{"formula": "tetragonal ordered Ag3In0.5Al0.5", "sg": "P4/mmm", "case": "lead substitutional on silver (next to 8 Ag, 2 Al and 2 In), 1 in 24", "xc": "HSE", "substitution energy [eV]": 0.7}
{"formula": "trigonal Cd2HgS6Zn3", "sg": "P3m1", "case": "antimony substitutional on sulfur (next to 1 Hg and 3 Zn), 1 in 18", "xc": "RS-DDH", "calculated gap between filled and empty levels [eV]": 0.000}
{"formula": "ZrMnGe", "case": "(001) film, about 14 Å thick (on the ordered crystal's own axes), with Ti for the outermost Zr", "xc": "HSE", "work function [eV]": 4.3}
{"formula": "tetragonal ordered Cd0.2Zn0.8O", "sg": "I-4", "xc": "HSE", "calculated band gap [eV]": 1.9}
{"formula": "tetragonal Nb3Si2", "sg": "P4/mbm", "case": "zinc substitutional on niobium (6-fold site), 1 in 18", "xc": "PET-OMat-S (machine-learned potential)", "substitution energy [eV]": 2.3}
{"formula": "trigonal CrH6MgRb2", "sg": "P-3m1", "xc": "PBEsol+DMFT", "largest lasting moment of a d shell in the paramagnet [μB]": 2.213, "largest instantaneous moment of a d shell [μB]": 2.496}
{"formula": "monoclinic Al2Cu2Ni", "sg": "Cm", "xc": "r2SCAN+rVV10", "calculated band gap [eV]": 0.0}
{"formula": "Au3Pd4", "case": "(001) slab, about 10 Å thick ({110} on the underlying cubic axes)", "xc": "HSE", "work function [eV]": 4.9}
{"formula": "cubic IrNiScY(110) slab", "sg": "F-43m", "case": "6.9 Å film", "xc": "HISS", "remark": "doubtful: it includes the strain energy of another functional's geometry", "surface energy [J/m²]": 1.5}
{"formula": "rock-salt strontium monoxide", "case": "tungsten substitutional on strontium, 1 in 16", "xc": "vdW-DF-cx", "net spin moment of the cell [μB]": 2, "largest spin moment on one atom [μB]": 1.758}
{"formula": "tetragonal Cr2VW", "sg": "P4/mmm", "case": "bismuth substitutional on tungsten, 1 in 8", "xc": "GGA-PBEsol", "substitution energy [eV]": 2.7}
{"formula": "monoclinic Hf2S4Se2Ta", "sg": "C2/m", "case": "atomically thin sheet, 1 layer", "xc": "vdW-DF-cx", "work function [eV]": 5.3}
{"formula": "tetragonal AuGa4Ge3Sr2", "sg": "P-4m2", "xc": "r²SCAN", "density of states within about 0.4 eV of the Fermi level [states/eV per atom]": 0.287}
{"formula": "monoclinic Mo6TaTi2(010) slab", "sg": "C2/m", "case": "13.2 Å film", "xc": "GGA-PBEsol", "work function [eV]": 4.8}
{"formula": "tetragonal ordered PbS0.2Se0.6Te0.2", "sg": "I4mm", "xc": "GGA-PBEsol", "lowest optical phonon at the zone centre (negative if imaginary) [cm⁻¹]": -35.50}
{"formula": "tetragonal Ba5Sr4", "sg": "I4/mmm", "case": "neutral native strontium interstitial, 27-atom cell, Ba-rich", "xc": "HSE", "remark": "doubtful: it includes the strain energy of another functional's geometry", "formation energy [eV]": 2.1}